Computed values

Within PBEsol ΔSCF on HSE06 geometries, an O atom (bonded to 1 H at 0.96 Å and 2 Al at 1.81 to 1.87 Å; bonded to the added H; 3.6 Å into the amorphous Al2O3 from the interface) at interstitial H (charge +1; 4.2 Å into the amorphous Al2O3 from the interface) in a stack of amorphous Al2O3 on bixbyite In2O3(001) (remark: atoms' shifts narrowly missed their lab check; one small model of the interface; includes a wider rearrangement of the stack; includes this model's interface dipole) is found to have a core-level O 1s binding-energy shift (relative to the mean line inside the bixbyite In2O3 without the defect) of 2.92 eV, an initial-state part of the O 1s shift (relative to the mean line inside the bixbyite In2O3 without the defect) of 1.05 eV and a final-state (screening) part of the O 1s shift (relative to the mean line inside the bixbyite In2O3 without the defect) of 1.87 eV. the dissociative attachment of a free electron to GaF2Cl (gas phase, products GaF2⁻ and Cl) was studied in PBE0-D3(BJ)//ωB97X-D3(BJ) (remark: not checked against measurements), where its thermochemical threshold energy at 0 K equals 1.26 eV. Within transition-state theory on r2SCAN+rVV10, the reaction [C2H5S]* + Ru(EtCp)2 → EtCp* + [C2H5S]Ru(EtCp) (Ru(EtCp)2 = bis(ethylcyclopentadienyl)ruthenium) at a full inhibitor layer of ethanethiol (bound by EtSH → C2H5S* + ½ H2; 6.3 per nm²), less one molecule per cell, on clean (0001) facet of Ru (A = 1.57 nm², P = 10 Pa) (remark: not checked against measurements; from a constrained structure, not a true saddle; with estimated vibrations) is found to have a log10 of the prefactor of the reaction from the adsorbed state in s⁻¹ (250 °C) of 12.8 and a log10 of the rate constant of the reaction from the adsorbed state in s⁻¹ (250 °C) of -35.5. Within RPBE//rev-vdW-DF2, *CCN → *C2 + *N on the Al/Co-terminated CoAl(110) facet is found to have an activation barrier from the adsorbed reactant of 1.89 eV.